DFT results

1. RuAl (No. 221), isolated 3.13 nm thick (100) slab, 21 atomic layers, both faces Al-terminated, 300 K, current along [010], by projection on atomic spheres: DFT-r2SCAN share of the ballistic conductance carried by surface states (over 75% of their weight within 5 Å of the surface) 0.0 %